* Ac1 As2 La1 (R-3m, rhombohedral): r²SCAN+rVV10 Fermi-level density of states g(E<sub>F</sub>) in the presence of SOC 0.004 per eV per atom
* Ca1 Mn1 Os1 P2 (I-4m2, tetragonal): r²SCAN Fermi-level density of states g(E<sub>F</sub>) in the presence of SOC 0.40 per eV per atom, cohesive energy with SOC 4.74 eV per atom
* Ir2 Nb1 V5 (P-4m2, tetragonal): r²SCAN Fermi-level density of states g(E<sub>F</sub>) in the presence of SOC 0.51 per eV per atom, cohesive energy with SOC 5.81 eV per atom
* MoRuRhIr (Pmmm): r²SCAN Fermi-level density of states g(E<sub>F</sub>) in the presence of SOC 0.57 per eV per atom
* Cu3 Pt1 Si4 U2 (P-4m2, tetragonal): r²SCAN Fermi-level density of states g(E<sub>F</sub>) in the presence of SOC 0.45 per eV per atom
* Al2 Sc5 Sn1 (I4/mcm, tetragonal): r²SCAN Fermi-level density of states g(E<sub>F</sub>) in the presence of SOC 0.62 per eV per atom
* O6 Pt1 Sr2 Zn1 (R-3, rhombohedral): r²SCAN Fermi-level density of states g(E<sub>F</sub>) in the presence of SOC 0.34 per eV per atom
* Al1 Sn2 Y2 (P4/mbm, tetragonal): r²SCAN Fermi-level density of states g(E<sub>F</sub>) in the presence of SOC 0.52 per eV per atom
* Au9 Pd2 Sr3 (Immm, orthorhombic): r²SCAN Fermi-level density of states g(E<sub>F</sub>) in the presence of SOC 0.34 per eV per atom
* Ag4 Sb1 Se1 (P4/mmm, tetragonal): r²SCAN Fermi-level density of states g(E<sub>F</sub>) in the presence of SOC 0.17 per eV per atom
* Al1 Mo14 W1 (P4/mmm, tetragonal): r²SCAN Fermi-level density of states g(E<sub>F</sub>) in the presence of SOC 0.49 per eV per atom
* Cr1 Cu1 In1 Te3 (P2<sub>1</sub>/m, monoclinic): r²SCAN+rVV10 Fermi-level density of states g(E<sub>F</sub>) in the presence of SOC 0.31 per eV per atom
* Au1 Ga2 Rh1 Sr1 (P4/nmm, tetragonal): r²SCAN Fermi-level density of states g(E<sub>F</sub>) in the presence of SOC 0.43 per eV per atom
* Ge2 Pt1 Y3 Zn3 (P-62m, hexagonal): r²SCAN Fermi-level density of states g(E<sub>F</sub>) in the presence of SOC 0.37 per eV per atom
* Co1 Sn2 Y8 (C2/m, monoclinic): r²SCAN Fermi-level density of states g(E<sub>F</sub>) in the presence of SOC 0.53 per eV per atom
* Ag7 Ga1 Sn2 Zn2 (Cmmm, orthorhombic): r²SCAN Fermi-level density of states g(E<sub>F</sub>) in the presence of SOC 0.32 per eV per atom
* S4 Sn1 U1 (C2/m, monoclinic): r²SCAN+rVV10 Fermi-level density of states g(E<sub>F</sub>) in the presence of SOC 0.36 per eV per atom
* Au1 Cu2 Zn3 (Cmmm, orthorhombic): r²SCAN Fermi-level density of states g(E<sub>F</sub>) in the presence of SOC 0.25 per eV per atom
* Mg4 Pt2 Rh1 (R-3m, rhombohedral): r²SCAN Fermi-level density of states g(E<sub>F</sub>) in the presence of SOC 0.30 per eV per atom, cohesive energy with SOC 3.86 eV per atom
* Ba2RhIrSn4 (Amm2): r²SCAN Fermi-level density of states g(E<sub>F</sub>) in the presence of SOC 0.44 per eV per atom
* Pd2 Pt5 Sc1 (I4/mmm, tetragonal): r²SCAN Fermi-level density of states g(E<sub>F</sub>) in the presence of SOC 1.03 per eV per atom
* Cu3 Ga1 Sn4 Sr2 (P-4m2, tetragonal): r²SCAN Fermi-level density of states g(E<sub>F</sub>) in the presence of SOC 0.37 per eV per atom
* Ac1 Pu1 Se2 (R-3m, rhombohedral): r²SCAN+rVV10 Fermi-level density of states g(E<sub>F</sub>) in the presence of SOC 0.96 per eV per atom
* Am1 Li1 Se2 (R-3m, rhombohedral): r²SCAN Fermi-level density of states g(E<sub>F</sub>) in the presence of SOC 0.60 per eV per atom